crystal; symmetry; functional; density of states at the Fermi energy [per eV per atom]
ScCoAl2; Cmcm; r²SCAN; 0.68
Y6BiSb2Te3; C2/m; r²SCAN+rVV10; 0.39
CaLa3Pt2; Pmc21; r²SCAN; 0.87
Sr2Y2Bi2P; I4/mmm; r²SCAN+rVV10; 0.61
YIrAl4; Pmma; r²SCAN; 0.25
Ce2Ni7P4; Pmn21; r²SCAN; 0.87
La8RuIr2Pt; P2/m; r²SCAN; 0.81
La3Ag2; P4/mmm; r²SCAN; 0.91
Ba2Ag5Ga4; C2/m; r²SCAN; 0.46
La12Co5Ir; C2/m; r²SCAN+rVV10; 1.00
Cu7Ag; Fm-3m; r²SCAN; 0.28
SrZn2In2; I4/mmm; r²SCAN; 0.34
Y2PdGa2; C2/m; r²SCAN; 0.52
Sr3Pd4Sn4; C2/m; r²SCAN; 0.46
Ca2Rh3CuAs4; P-4m2; r²SCAN; 0.55
Cu2InAl3; P-4m2; r²SCAN; 0.26
Sr2Ir2Ge; C2/c; r²SCAN; 0.21
Sc3Zn7Ga2; R-3m; r²SCAN; 0.60
Sr3InSn3; C2/m; r²SCAN; 0.29
Sc2Pt2Ga3Ge; Cm; r²SCAN; 0.24
Zn2SnSb2; I4cm; r²SCAN+rVV10; 0.22
CaMgGa4; Immm; r²SCAN; 0.28
Pd2Pt2Cu5; P-1; r²SCAN; 0.41
Ni5Pt3; Cmmm; r²SCAN; 1.24